DFT results

We ran HSE06 on an O vacancy near the interface of SiO2 on Si0.75Ge0.25(001) strained to Si (2.0 Å into the amorphous SiO2 from interface 1, total charge 0, reaction: Si-Si + HCl → Si-Cl + H-Si) (remark: one path at one site in one model; may include a change elsewhere in the stack; not checked against measurements) and found that its initial-state energy relative to the isolated neutral site and gas-phase HCl is 0.93 eV, its transition-state energy, E_TS, with the bare neutral site and HCl in the gas phase as the energy zero is 1.99 eV and its final-state energy relative to the isolated neutral site and gas-phase HCl is -0.43 eV. We ran HSE06 on a regular Si-Si bond near the SiO2/Si(001) interface (model 2) (1.9 Å into the Si from interface 1, total charge 0, reaction: Si-Si + HCl → Si-Cl + H-Si) (remark: one path at one site in one model; not checked against measurements) and found that its initial-state energy relative to the isolated neutral site and gas-phase HCl is 0.84 eV, its transition-state energy, E_TS, with the bare neutral site and HCl in the gas phase as the energy zero is 1.75 eV and its final-state energy relative to the isolated neutral site and gas-phase HCl is 0.24 eV. When a normally bonded Si-Si pair near the interface between SiO2 and the (001) face of Si0.5Ge0.5 constrained to the Si in-plane lattice parameter (1.6 Å into the Si0.5Ge0.5 from interface 1, total charge 0, reaction: Si-Si + HCl → Si-Cl + H-Si) is calculated with RPBE (remark: one path at one site in one model; not checked against measurements), the initial-state energy relative to the isolated neutral site and gas-phase HCl is 1.29 eV and the final-state energy relative to the isolated neutral site and gas-phase HCl is 1.94 eV.